DFT results

Calculations on Pb at the Al position (PbAl) in alpha-Al₂O₃ [R3̄c] (spin magnetic moments of 0 and 1 μB in charge states +1 and 0, respectively) with DD-r²SCAN (remark: such values missed their lab check) yield a vertical emission energy if radiative (electron capture at charge +1) of 3.21 eV, a vertical photoionization energy (electron release from charge 0) of 6.50 eV, a vertical emission energy if radiative (hole capture at charge 0) of 3.65 eV and a vertical photoionization energy (hole release from charge +1) of 6.94 eV. Calculations on a pair made of a N self-interstitial and Ge at the Ga position (Nᵢ–Ge_{Ga}) in GaN (spin magnetic moments of 1 and 0 μB in charge states +1 and 0, respectively) with DD-r²SCAN (remark: such values missed their lab check) yield a vertical emission energy if radiative (electron capture at charge +1) of 0.87 eV, a vertical photoionization energy (electron release from charge 0) of 2.48 eV, a vertical emission energy if radiative (hole capture at charge 0) of 1.21 eV and a vertical photoionization energy (hole release from charge +1) of 2.82 eV. Calculations on N at the O position (NO) in ZrHfO₄ [Pc] (O site, CN = 2 Hf + 1 Zr, ⟨d⟩ = 2.11 Å, M = 1 μB (q = 0) and 0 μB (q = -1), metastable geometry for q = -1) with HSE06 (remark: one charge is never the lowest (negative U); the host also self-traps holes; such energies were too low in their lab check) yield a vertical emission energy if radiative (hole capture at charge -1) of 1.05 eV and a vertical photoionization energy (hole release from charge 0) of 3.49 eV. With r2SCAN, we obtain for a pair made of Ti at the Si position and Mg at the Si position (TiSi–MgSi) in 4H-SiC (kk configuration on Si sites, total magnetic moment 1 μ_B for q = -1 and 0 μ_B for q = -2) (remark: such energies were too low in their lab check) a vertical emission energy if radiative (electron capture at charge -1) of 1.46 eV, a vertical photoionization energy (electron release from charge -2) of 2.01 eV, a vertical emission energy if radiative (hole capture at charge -2) of 0.60 eV and a vertical photoionization energy (hole release from charge -1) of 1.15 eV.